At the r²SCAN level, orthorhombic VFeNiRu (Pmmm) shows an orbital-resolved DOS at E<sub>F</sub> for V 3d (eV⁻¹ per V atom) of 0.67, an orbital-resolved DOS at E<sub>F</sub> for Fe 3d (eV⁻¹ per Fe atom) of 0.69, an orbital-resolved DOS at E<sub>F</sub> for Ni 3d (eV⁻¹ per Ni atom) of 0.49 and an orbital-resolved DOS at E<sub>F</sub> for Ru 4d (eV⁻¹ per Ru atom) of 0.54.

According to r²SCAN, monoclinic Y<sub>2</sub>PdCu<sub>2</sub> (C2/m) has an orbital-resolved DOS at E<sub>F</sub> for Y 4d (eV⁻¹ per Y atom) of 0.97, an orbital-resolved DOS at E<sub>F</sub> for Pd 4d (eV⁻¹ per Pd atom) of 0.13 and an orbital-resolved DOS at E<sub>F</sub> for Cu 3d (eV⁻¹ per Cu atom) of 0.075.